Computed values

r2SCAN on r2SCAN+rVV10 geometries gives an Al atom (in AlClHO; bonded to O and Cl, and to 2 O of the surface) of the adsorbed product of the step O-AlCl2* + H2O → O-AlCl(OH)* + HCl (earlier: AlCl3 monomer binds at O-H and loses Cl as HCl) on amorphous InGaZnO₄ bearing 6.9 OH groups per square nanometer (surface coverage 0.86 nm⁻²) (remark: one small patch, and a learned potential made the glass; the surface is metastable, as it has a lower form; the product may have lower forms) an initial-state Bader charge of Al (no core hole) of 2.45 e, an Al Bader charge (core-hole state, incl. hole charge) of 2.85 e and a number of electrons gained by the adsorbate on core-hole formation from Bader analysis, which overestimates the charge transfer of 0.33.